DFT results

crystal; symmetry; system; theory; result
Ga2NAs; P-4m2; in the unit cell of Ga2NP; PET-OMat-S (machine-learned potential); elastic constant C44 60.48 GPa
AlB3N4; Imm2; at 4.5 GPa; r2SCAN+D3(BJ); volume 9.4 Å³/atom